1. ZnAl2Se4 (P-42m), neutral Al vacancy, 56-atom cell: r²SCAN+D4 net spin moment of the cell 1 μB, largest spin moment on one atom 0.288 μB